| Compound | Symmetry | System | Functional | Remark | Result | lab value |
|---|---|---|---|---|---|---|
| Na$_5$Cu$_3$Ti$_4$O$_{12}$ | C2/m, #12 | - | r2SCANh | without LO-TO splitting | ω$_{max}$(Γ) 763 cm⁻¹ | - |
| Ga$_3$PTe$_3$ | Cc, #9 | - | DFT (r2SCAN) | - | formation energy from the elements -0.41 eV/atom | - |
| Ru$_2$TiGe | P4/mmm, #123 | - | r2SCAN+rVV10 | - | K$_0$ 241 GPa | - |
| Cu$_3$Ge | I4/mmm, #139 | - | DFT (PBEsol) | - | K$_0$ 146 GPa | - |
| MgCoCr$_4$O$_8$ | F-43m, #216 | temperature: 300 | hybrid DFT (HSE06) | - | relative contribution of four-phonon processes to the scattering of heat-carrying modes at 300 K, from the Boltzmann transport equation with HSE06 3.0 %; HSE06 BTE mean free path Λ$_{50}$ at 50% thermal conductivity accumulation at 300 K 256.2 nm | - |
| CdZnS$_2$ | I-42d, #122 | (102) surface | r2SCAN+rVV10 | - | surface energy per unit area 0.62 J m⁻² | - |
| MgTi(BO$_3$)$_2$ | R-3, #148 | temperature: 300 | r2SCAN+U | - | phonon thermal conductivity κ$_{ph}$ in the direction where it is highest, from the Boltzmann equation with r2SCAN+U at 300 K 15.35 W/mK; orientation-averaged κ$_{ph}$ at 300 K with all elements monoisotopic (Boltzmann transport, r2SCAN with a Hubbard U correction) 13.99 W/mK; four-phonon contribution to the total scattering rate of heat-carrying phonons at 300 K (BTE, r2SCAN+U) 4.7 %; MFP above which phonons contribute half of κ$_L$ at 300 K from the Boltzmann transport equation with r²SCAN+U 25.5 nm; r2SCAN+U phonon thermal conductivity in the a direction at 300 K from Boltzmann transport theory 15.35 W/mK; lattice thermal conductivity along the b axis at 300 K (BTE, r2SCAN+U) 15.35 W/mK | - |
| InSn$_4$Sb$_7$ | P-3m1, #164 | - | r2SCAN+rVV10 | - | crystallographic density D$_x$ 7.01 g/cm3; E$_{compound}$ − E$_{competing}$ phases 35 meV per atom; E$_{coh}$ per atom 3.01 eV/atom; DOS at the Fermi level 0.35 per eV per atom | - |
| W$_7$MoTe$_{16}$ | P-6m2, #187 | - | hybrid DFT (HSE06) | - | net magnetization 0.00 μB/atom | - |
| LaNiC | P4$_2$/mmc, #131 | (113) surface, spin-restricted | DFT (r2SCAN) | - | work function φ 2.37 eV | - |
| CaGa$_2$O$_4$ | Pnma, #62 | (112) surface | DFT (PBEsol) | - | surface energy per unit area 1.12 J m⁻² | - |
| Na$_4$CdP$_2$ | Cc, #9 | carriers: electrons | hybrid DFT (HSE06) | - | effective mass m* of electrons along the axis of smallest mass from the HSE06 hybrid functional 0.12 m₀; largest principal electron effective mass (HSE06) 0.14 m₀; assured electron density-of-states effective mass (HSE06) 0.12 m₀; n-type Fermi surface complexity factor N$_v$*K* from HSE06 0.9; assured N$_v$*K* for electrons (HSE06) 0.9; minimum same-k energy spacing from the lowest conduction band to the next near the conduction band minimum in HSE06 0.87 eV | - |
| TlCuHfTe$_3$ | Pnma, #62 | - | Boltzmann equation in r2SCAN+rVV10 | - | ratio of coherence conductivity κ$_c$ to total lattice thermal conductivity κ$_L$ at 300 K (BTE with the r2SCAN functional) 27.10 %; r2SCAN Boltzmann-transport lattice thermal conductivity anisotropy (highest/lowest direction) at 300 K 3.97; minimum principal component of κ$_{ph}$(300 K) from the BTE at the r²SCAN level 0.21 W/mK; mean relative phonon linewidth at 300 K (BTE, r2SCAN) 5.20 %; isotropic average of the lattice thermal conductivity tensor at 300 K (Boltzmann transport, r2SCAN meta-GGA) 0.46 W/mK | - |
| GaAl4As5 | R3m | temperature: 300 | Boltzmann equation in PET-MAD, on a structure that the potential relaxed and DFT didn't | - | ratio of coherences' conductivity κ$_C$ to total lattice thermal conductivity at 300 K (Boltzmann equation, machine-learned force field) 0.00 %; 4ph share of the total scattering rate of heat-carrying phonons at 300 K (phonon BTE with an ML potential) 14.0 %; MFP below which phonons contribute 50% of κ$_{lat}$ at 300 K (ML potential, BTE) 211.5 nm; a-axis lattice thermal conductivity at 300 K (BTE, machine-learned potential) 50.32 W/mK; BTE-calculated LTC along the b axis at 300 K using a machine-learning force field (MLFF) 50.32 W/mK; κ$_L$,c(300 K) from MLIP + phonon BTE 31.07 W/mK | - |
| LiCa$_4$Tl$_3$ | R-3m, #166 | - | DFT (r2SCAN) | - | computed bandgap energy 0.00 eV | - |
| Mg$_2$VO$_3$ | Immm, #71 | - | r2SCAN+U | - | net magnetization 0.00 μB/atom | - |
| LiBe2AlS4 | Pna21 | - | DFT (r2SCAN) | - | K$_0$ 73 GPa | - |
| ZnGaAlGeAs$_4$ | I-4, #82 | - | DFT (r2SCAN) | - | formation energy from the elements -0.37 eV/atom | - |
| Ag$_2$CdGeTe$_3$Se | Cm, #8 | - | r2SCAN+rVV10 | - | volume per atom 30.1 A^3/atom | - |
| LiZnInP2 | P-4m2 | temperature: 300, mass of: Li, mass: 63.5 | Boltzmann equation in r2SCAN, with Li's mass set to 63.5 | - | coherence fraction κ$_C$/(κ$_P$ + κ$_C$) at 300 K from r2SCAN BTE calculations with one element's mass modified 0.71 %; Γ$_{4ph}$/Γ$_{total}$ of heat-carrying phonons at 300 K (r2SCAN, BTE, mass of one element changed) 9.2 %; mean free path above which phonons carry half of the heat at 300 K (Boltzmann transport equation, r²SCAN, altered mass for one element) 76.5 nm; a-axis lattice thermal conductivity κ$_{lat}$ at 300 K with mass substitution on one element (r2SCAN, phonon BTE) 8.79 W/mK; r2SCAN lattice thermal conductivity κ$_{lat}$ in the b direction at 300 K from the Boltzmann transport equation with one element's mass altered 8.79 W/mK; lattice thermal conductivity along the c axis at 300 K (BTE, r2SCAN, one element's mass modified) 7.21 W/mK | - |
| BaLaC$_4$ | I4$_1$/amd, #141 | - | r2SCAN, from the optical spectrum | - | Drude plasma frequency 3.30 eV | - |
| perovskite-type CdGeO$_3$ | - | temperature: 300, bands: hse06, carriers: electrons, doping: 19 | strained cells' stresses (r2SCAN) | - | longitudinal elastic stiffness given to AMSET 363 GPa | - |
| RaGe$_2$Te$_5$ | Fd-3m, #227 | - | r2SCAN+rVV10, harmonic | - | frequency of the lowest-lying optic mode at the Brillouin-zone centre (r²SCAN, imaginary taken as negative) -20 cm⁻¹; max. phonon frequency at q = 0 (r2SCAN, without NAC) 254 cm⁻¹; frequency of the most unstable phonon mode from r2SCAN (negative, or 0 if all modes are stable) -20 cm⁻¹; maximum phonon energy ħω_max (r²SCAN) 255 cm⁻¹ | - |
| LaMg$_2$VN$_4$ | P3$_1$21, #152 | - | a fit to the RPA's screening (on r2SCAN's bands) | - | range-separation parameter 1.35 Å⁻¹ | - |
| Os$_7$Ga$_{12}$Al$_{12}$ | Pm-3, #200 | - | DFT (r2SCAN) | - | K$_0$ 152 GPa | - |
| Na$_2$PdH$_4$ | I4/mmm, #139 | - | GW (G0W0 from r2SCAN) | - | computed bandgap energy 4.34 eV | - |
| Be5Se4S | P-4m2 | temperature: 300 | Boltzmann equation in PET-MAD, on a structure that the potential relaxed and DFT didn't | - | 4ph share of the total scattering rate of heat-carrying phonons at 300 K (phonon BTE with an ML potential) 6.4 %; MFP below which phonons contribute 50% of κ$_{lat}$ at 300 K (ML potential, BTE) 124.3 nm; a-axis lattice thermal conductivity at 300 K (BTE, machine-learned potential) 68.12 W/mK; BTE-calculated LTC along the b axis at 300 K using a machine-learning force field (MLFF) 68.12 W/mK; κ$_L$,c(300 K) from MLIP + phonon BTE 36.84 W/mK | - |
| LaSi3N5 | P212121 | - | DFT (r2SCAN) | - | elastic shear modulus 102 GPa; elastic modulus 257 GPa | Young's modulus 246 GPa (ceramic) |
| Nb3Sb | Pm-3n | - | DFT (r2SCAN) | - | crystallographic density D$_x$ 9.03 g/cm3; E$_{compound}$ − E$_{competing}$ phases -140 meV per atom; E$_{coh}$ per atom 5.82 eV/atom; DOS at the Fermi level 0.33 per eV per atom | density 8.83 g/cm³ (β-W) |
| Li$_2$MgGa | P4/nmm, #129 | (100) surface | DFT (r2SCAN) | - | work function φ 3.86 eV | - |
| BiGeC$_2$NH$_8$S$_4$ | P2$_1$, #4 | - | r2SCAN+rVV10 | - | crystallographic density D$_x$ 3.25 g/cm3; E$_{compound}$ − E$_{competing}$ phases 24 meV per atom; E$_{coh}$ per atom 3.72 eV/atom | - |
| Li$_4$H | R-3m, #166 | (01-12) surface | DFT (r2SCAN) | - | surface energy per unit area 0.48 J m⁻² | - |